Simulation summary

With DFT-PBE, we obtain for zirconium(III) nitride (ZrN) (space group P63/mmc) (-3% uniaxial strain parallel to [1-100]) (remark: doubtful) a mean Fermi velocity of 4.662 10⁵ m/s.
Calculations on ordered Hf0.5Zr0.5N (space group P-6m2) (+1% uniaxial strain parallel to [1-100]) with WC (remark: doubtful) yield a mean Fermi velocity of 4.667 10⁵ m/s.
With DFT-PBE, we obtain for B2 CoAl (space group Pm-3m) (at 2.5 GPa) (remark: doubtful) a mean Fermi velocity of 2.974 10⁵ m/s.
Calculations on rock-salt CdTe (space group Fm-3m) (+1% biaxial strain in the (001) plane) with DFT-PBEsol yield a mean Fermi velocity of 5.505 10⁵ m/s, an energy relative to the unstrained cell of 1.642 meV/atom and a mean in-plane stress, positive in tension of 1.068 GPa.
With DFT-PBEsol, we obtain for Pd3Rh (space group Pm-3m) (remark: doubtful) a mean Fermi velocity of 2.611 10⁵ m/s.
Calculations on TmCd (space group Pm-3m) (at the lattice parameters of TmZn) with DFT-r2SCAN yield a mean Fermi velocity of 0.971 10⁵ m/s, a spin polarisation near the Fermi level of -86.06 % and a largest spin moment on one atom of 1.493 μB.
Calculations on B2 FeCo (space group Pm-3m) with DFT-PBE (remark: doubtful) yield a mean Fermi velocity of 3.431 10⁵ m/s.
Calculations on RuRh (space group R-3m) (-1.5% isotropic strain within the (11-20) plane) with DFT-PBEsol yield a mean Fermi velocity of 6.151 10⁵ m/s.
With DFT-PBEsol, we obtain for GdIn3 (space group Pm-3m) (remark: doubtful) a mean Fermi velocity of 5.511 10⁵ m/s and a spin polarisation near the Fermi level of -11.62 %.
With DFT-PBEsol, we obtain for L12 Pd3Au (space group Pm-3m) (-2% biaxial strain in the (110) plane) (remark: doubtful) a mean Fermi velocity of 2.630 10⁵ m/s.
Calculations on PdAgCuIn (space group P3m1) with DFT-PBE (remark: doubtful) yield a mean Fermi velocity of 7.515 10⁵ m/s.
With DFT (LDA), we obtain for L11 NiCu (space group R-3m) a mean Fermi velocity of 3.515 10⁵ m/s.